Computed values

CoMn2N (P-6m2) | BLYP | density of states within about 0.2 eV of the Fermi energy: 1.133 states/eV per atom | mean Fermi speed: 2.192 10⁵ m/s | electron spin polarization in an energy window around EF: 15.96 % | largest local spin magnetic moment μ_spin: 1.118 μ_B
Ti4TaC5 (I4/m) | DFT (PBEsol) | density of states within about 0.2 eV of the Fermi energy: 0.224 states/eV per atom | GH: 208.1 GPa | modulus of elasticity (Hill average): 501.8 GPa | elastic modulus C11: 579.3 GPa | elastic modulus C12: 142.9 GPa | elastic modulus C13: 127.8 GPa
Al3Ru3NbTi (Pmm2) | OFR2 | density of states within about 0.2 eV of the Fermi energy: 0.717 states/eV per atom
PbTaY (P4/nmm) | DFT (LDA) | density of states within about 0.2 eV of the Fermi energy: 0.909 states/eV per atom
InAuPdZr (F-43m), -1% biaxial strain in the (111) plane | r²SCAN-L | density of states within about 0.2 eV of the Fermi energy: 0.446 states/eV per atom | mean Fermi speed: 5.718 10⁵ m/s | total energy per atom referenced to zero strain: 3.504 meV per atom | average in-plane stress (σxx + σyy)/2 (tensile > 0): -2.357 GPa
TiRhCu2Ni2 (Imm2) | optB88-vdW | density of states within about 0.2 eV of the Fermi energy: 0.807 states/eV per atom
AlGa2Ni4Lu (R-3m), -0.5% biaxial strain in the (10-10) plane | WC | density of states within about 0.2 eV of the Fermi energy: 0.482 states/eV per atom
Ni3Pt5Fe2 (C2/m), +2% uniaxial strain along [010], other dimensions held | DFT (PBEsol) | density of states within about 0.2 eV of the Fermi energy: 1.038 states/eV per atom | electron spin polarization in an energy window around EF: -39.33 % | largest local spin magnetic moment μ_spin: 2.974 μ_B | total energy per atom referenced to zero strain: 4.462 meV per atom | uniaxial stress (tension positive): 5.616 GPa
CrMo5 (C2/m), -1% uniaxial strain along [010] | OFR2 | density of states within about 0.2 eV of the Fermi energy: 0.623 states/eV per atom
NiCo3Mn4 (Amm2) | DFT (PBEsol) | density of states within about 0.2 eV of the Fermi energy: 1.087 states/eV per atom | GH: 106.8 GPa | modulus of elasticity (Hill average): 286.3 GPa | Poisson's ratio (Hill): 0.340 | polycrystalline longitudinal sound velocity: 6.878 km s⁻¹ | transverse sound velocity vt of the polycrystalline aggregate: 3.384 km s⁻¹
Pd3Sn4 (C2/m) | MS-B86bl | density of states within about 0.2 eV of the Fermi energy: 0.346 states/eV per atom
WVB2 (Amm2) | hybrid DFT (HSE06) | density of states within about 0.2 eV of the Fermi energy: 0.322 states/eV per atom | mean Fermi speed: 6.413 10⁵ m/s
Zn4Au5Hf (P4/mmm) | TM | density of states within about 0.2 eV of the Fermi energy: 0.389 states/eV per atom
Al3Pu (Pm-3m) | DFT (PBEsol) (remark: not the ground state) | density of states within about 0.2 eV of the Fermi energy: 1.949 states/eV per atom | mean Fermi speed: 1.458 10⁵ m/s | electron spin polarization in an energy window around EF: 72.29 % | GH: 63.20 GPa | modulus of elasticity (Hill average): 151.9 GPa | elastic modulus C11: 153.1 GPa
ZrTiZnGa (I-4m2), -3.6% biaxial strain in the (001) plane | AM05 | density of states within about 0.2 eV of the Fermi energy: 0.779 states/eV per atom | mean Fermi speed: 3.773 10⁵ m/s
MoTi3N4 (R-3m), +1% biaxial strain in the (0001) plane | r²SCAN-L | density of states within about 0.2 eV of the Fermi energy: 0.497 states/eV per atom
MgZnLa2Sn2 (Immm) | r²SCAN+SOC | density of states within about 0.2 eV of the Fermi energy: 0.459 states/eV per atom
Tl2Ca6O (Fm-3m) | AM05 | density of states within about 0.2 eV of the Fermi energy: 1.056 states/eV per atom
Ni5Co (C2/m), +2% biaxial strain in the (001) plane | WC | density of states within about 0.2 eV of the Fermi energy: 1.329 states/eV per atom | electron spin polarization in an energy window around EF: -75.23 % | largest local spin magnetic moment μ_spin: 1.768 μ_B
PdRhAs (P-62m), -2% uniaxial strain along [0001] | DFT (r2SCAN) | density of states within about 0.2 eV of the Fermi energy: 0.266 states/eV per atom | total energy per atom referenced to zero strain: 2.375 meV per atom | uniaxial stress (tension positive): -2.320 GPa
ZnPt6W (P4/mmm) | hybrid DFT (HSE06) | density of states within about 0.2 eV of the Fermi energy: 0.276 states/eV per atom
Ru4Ba2As3P (Amm2) | LAK | density of states within about 0.2 eV of the Fermi energy: 0.342 states/eV per atom
ZnHf3O (Cmcm), on the lattice of Hf3NiO | r²SCAN+rVV10 | density of states within about 0.2 eV of the Fermi energy: 0.507 states/eV per atom
Ta2CrCN2 (I4/mmm) | v2-sregTM | density of states within about 0.2 eV of the Fermi energy: 0.349 states/eV per atom | electron spin polarization in an energy window around EF: 7.14 % | largest local spin magnetic moment μ_spin: 1.831 μ_B